{"compound": "PdFe2V", "space_group": "P4/mmm, #123", "method": "DFT (r2SCAN)", "field gradient Vzz (Pd) [×10²¹ V/m²]": -2.60, "field gradient's asymmetry (Pd)": 0.00, "quadrupole coupling size (Pd) [MHz]": 41.4, "highest NQR line (Pd) [MHz]": 12.4}
{"compound": "La7C2Bi3", "space_group": "Cmmm, #65", "method": "r2SCAN+rVV10", "field gradient Vzz (C) [×10²¹ V/m²]": 0.38, "field gradient's asymmetry (C)": 0.41}
{"compound": "MgIn2S4", "space_group": "R-3m", "method": "r2SCAN+rVV10", "field gradient Vzz (Mg) [×10²¹ V/m²]": 0.26, "field gradient's asymmetry (Mg)": 0.00, "quadrupole coupling size (Mg) [MHz]": 1.26, "highest NQR line (Mg) [MHz]": 0.378, "field gradient Vzz (In) [×10²¹ V/m²]": -11.3, "field gradient's asymmetry (In)": 0.00}
{"compound": "SnPbKBr6", "space_group": "P-31c, #163", "method": "r2SCAN+rVV10", "field gradient Vzz (Sn) [×10²¹ V/m²]": -0.148, "field gradient's asymmetry (Sn)": 0.00, "field gradient Vzz (Br) [×10²¹ V/m²]": 21.5, "field gradient's asymmetry (Br)": 0.85, "quadrupole coupling size (Br) [MHz]": 161, "highest NQR line (Br) [MHz]": 89.6}
{"compound": "Hf2BaF11", "space_group": "Ibam, #72", "method": "DFT (r2SCAN)", "field gradient Vzz (Ba) [×10²¹ V/m²]": 1.98, "field gradient's asymmetry (Ba)": 0.82, "quadrupole coupling size (Ba) [MHz]": 11.3, "highest NQR line (Ba) [MHz]": 6.25, "field gradient Vzz (Hf) [×10²¹ V/m²]": 23.5, "field gradient's asymmetry (Hf)": 0.49}
{"compound": "Zn2BaP2", "space_group": "Pnma, #62", "method": "DFT (r2SCAN)", "field gradient Vzz (Ba) [×10²¹ V/m²]": -5.31, "field gradient's asymmetry (Ba)": 0.42, "quadrupole coupling size (Ba) [MHz]": 30.3, "highest NQR line (Ba) [MHz]": 15.6}
{"compound": "MnLa3SrLiO8", "space_group": "Amm2, #38", "method": "r2SCAN+U", "field gradient Vzz (Li) [×10²¹ V/m²]": 0.071, "field gradient's asymmetry (Li)": 0.51, "quadrupole coupling size (Li) [MHz]": 0.069, "highest NQR line (Li) [MHz]": 0.036, "field gradient Vzz (Sr) [×10²¹ V/m²]": -1.11, "field gradient's asymmetry (Sr)": 0.85}
{"compound": "MnTl5Cl8", "space_group": "Cmmm, #65", "method": "r2SCAN+U+rVV10", "field gradient Vzz (Mn) [×10²¹ V/m²]": -3.47, "field gradient's asymmetry (Mn)": 0.04, "quadrupole coupling size (Mn) [MHz]": 27.7, "highest NQR line (Mn) [MHz]": 8.30}
{"compound": "ZrURa2O6", "space_group": "Fm-3m, #225", "method": "r2SCAN+U", "field gradient Vzz (Ra) [×10²¹ V/m²]": 0.81, "field gradient's asymmetry (Ra)": 0.00, "field gradient Vzz (Zr) [×10²¹ V/m²]": 0.56, "field gradient's asymmetry (Zr)": 0.00, "quadrupole coupling size (Zr) [MHz]": 2.39, "highest NQR line (Zr) [MHz]": 0.716}
{"compound": "TiFeRbS3", "space_group": "Cmcm, #63", "method": "DFT (r2SCAN)", "field gradient Vzz (Rb) [×10²¹ V/m²]": 4.83, "field gradient's asymmetry (Rb)": 0.79, "quadrupole coupling size (Rb) [MHz]": 15.6, "highest NQR line (Rb) [MHz]": 8.57, "field gradient Vzz (Fe) [×10²¹ V/m²]": 3.58, "field gradient's asymmetry (Fe)": 0.93}
{"compound": "Rb2Mg3GeP4", "space_group": "C222", "method": "r2SCAN+rVV10", "field gradient Vzz (Rb) [×10²¹ V/m²]": -2.07, "field gradient's asymmetry (Rb)": 0.93, "quadrupole coupling size (Rb) [MHz]": 6.69, "highest NQR line (Rb) [MHz]": 3.80, "field gradient Vzz (Ge) [×10²¹ V/m²]": 1.20, "field gradient's asymmetry (Ge)": 0.01}
{"compound": "Cs2Li4BiSb", "space_group": "Pmm2", "method": "r2SCAN+rVV10", "field gradient Vzz (Bi) [×10²¹ V/m²]": 15.6, "field gradient's asymmetry (Bi)": 0.59, "quadrupole coupling size (Bi) [MHz]": 159, "highest NQR line (Bi) [MHz]": 25.7, "field gradient Vzz (Sb) [×10²¹ V/m²]": 6.13, "field gradient's asymmetry (Sb)": 0.30}
{"compound": "Ga4Pt3IrCa2", "space_group": "P-4m2, #115", "method": "DFT (r2SCAN)", "field gradient Vzz (Ca) [×10²¹ V/m²]": 0.72, "field gradient's asymmetry (Ca)": 0.58, "quadrupole coupling size (Ca) [MHz]": 0.711, "highest NQR line (Ca) [MHz]": 0.147}
{"compound": "PdNaH3", "space_group": "Pm-3m, #221", "method": "DFT (r2SCAN)", "field gradient Vzz (Na) [×10²¹ V/m²]": 0.00, "field gradient Vzz (Pd) [×10²¹ V/m²]": 0.00, "field gradient Vzz (H) [×10²¹ V/m²]": 0.82, "field gradient's asymmetry (H)": 0.00, "quadrupole coupling size (H) [MHz]": 0.057, "highest NQR line (H) [MHz]": 0.043}
{"compound": "Mg6Ir2Zn", "space_group": "P42/mnm", "method": "DFT (r2SCAN)", "field gradient Vzz (Zn) [×10²¹ V/m²]": 6.60, "field gradient's asymmetry (Zn)": 0.01, "quadrupole coupling size (Zn) [MHz]": 19.5, "highest NQR line (Zn) [MHz]": 5.85}
{"compound": "ThAgCsTe3", "space_group": "Cmcm, #63", "method": "r2SCAN+rVV10", "field gradient Vzz (Th) [×10²¹ V/m²]": 8.30, "field gradient's asymmetry (Th)": 0.19, "quadrupole coupling size (Th) [MHz]": 624, "highest NQR line (Th) [MHz]": 186}
{"compound": "KAsP2O8", "space_group": "R-3, #148", "method": "DFT (r2SCAN)", "field gradient Vzz (K) [×10²¹ V/m²]": 2.57, "field gradient's asymmetry (K)": 0.00, "quadrupole coupling size (K) [MHz]": 3.74, "highest NQR line (K) [MHz]": 1.87, "field gradient Vzz (As) [×10²¹ V/m²]": 0.29, "field gradient's asymmetry (As)": 0.00}
{"compound": "NiMn3V4", "space_group": "Pmmm, #47", "method": "DFT (r2SCAN)", "field gradient Vzz (Ni) [×10²¹ V/m²]": -0.92, "field gradient's asymmetry (Ni)": 0.11, "quadrupole coupling size (Ni) [MHz]": 3.60, "highest NQR line (Ni) [MHz]": 1.80}
{"compound": "C12H11NO3S2", "space_group": "P-1", "method": "r2SCAN+rVV10", "field gradient Vzz (N) [×10²¹ V/m²]": -4.19, "field gradient's asymmetry (N)": 0.10, "quadrupole coupling size (N) [MHz]": 2.07, "highest NQR line (N) [MHz]": 1.60}
{"compound": "Sc2Zr4C3S3", "space_group": "C2/c", "method": "DFT (r2SCAN)", "field gradient Vzz (Sc) [×10²¹ V/m²]": -0.25, "field gradient's asymmetry (Sc)": 0.11, "quadrupole coupling size (Sc) [MHz]": 1.33, "highest NQR line (Sc) [MHz]": 0.285}
{"compound": "KTl3Br4", "space_group": "Cmmm", "method": "r2SCAN+rVV10", "field gradient Vzz (K) [×10²¹ V/m²]": 0.027, "field gradient's asymmetry (K)": 0.49, "quadrupole coupling size (K) [MHz]": 0.039, "highest NQR line (K) [MHz]": 0.020}
{"compound": "ZnAg2BaF6", "space_group": "P21/c, #14", "method": "DFT (r2SCAN)", "field gradient Vzz (Zn) [×10²¹ V/m²]": -3.13, "field gradient's asymmetry (Zn)": 0.49, "quadrupole coupling size (Zn) [MHz]": 9.22, "highest NQR line (Zn) [MHz]": 2.65}
{"compound": "Cu3IrCa2", "space_group": "R-3m, #166", "method": "DFT (r2SCAN)", "field gradient Vzz (Ca) [×10²¹ V/m²]": 1.55, "field gradient's asymmetry (Ca)": 0.00, "quadrupole coupling size (Ca) [MHz]": 1.53, "highest NQR line (Ca) [MHz]": 0.329, "field gradient Vzz (Cu) [×10²¹ V/m²]": -7.04, "field gradient's asymmetry (Cu)": 0.27}
{"compound": "Ir3MgSr2Sb4", "space_group": "P-4m2, #115", "method": "DFT (r2SCAN)", "field gradient Vzz (Sr) [×10²¹ V/m²]": -1.56, "field gradient's asymmetry (Sr)": 0.97, "quadrupole coupling size (Sr) [MHz]": 11.5, "highest NQR line (Sr) [MHz]": 1.77, "field gradient Vzz (Mg) [×10²¹ V/m²]": -0.20, "field gradient's asymmetry (Mg)": 0.00}